DFT results

compound & symmetry & theory & volume per atom [Å³ per atom] \\
\hline
triclinic La3 Mn2 O12 Sr1 Ta2 & P1 & DFT (r2SCAN) & 13.2 \\
rhombohedral Mo13 Pd1 S26 & R3 & HSE06+D3 & 17.2 \\
KHf2N3 & P63/mmc & DFT (r2SCAN) & 13.9 \\
monoclinic K1 O12 Pb5 Sc1 & C2/m & DFT (r2SCAN) & 16.0 \\
rhombohedral Hf4 In1 N3 Sn2 & R-3m & DFT (r2SCAN) & 16.7 \\
hexagonal Ge1 Mg1 Pt1 & P-62m & DFT-PBEsol & 16.6 \\
rhombohedral B2 C1 La1 & R-3m & DFT-PBEsol & 12.6 \\
orthorhombic As1 C4 Th3 & I222 & r2SCAN+rVV10 & 19.1 \\
tetragonal Ge1 Hf1 Zr2 & P42/n & DFT (r2SCAN) & 20.8 \\
TaV13S26 & P-3 & DFT (r2SCAN) & 18.2 \\
orthorhombic Ru1 Sb2 Sr1 & Cmcm & DFT (r2SCAN) & 24.7 \\
Zn3WN4 & Pmn21 & DFT (r2SCAN) & 12.2 \\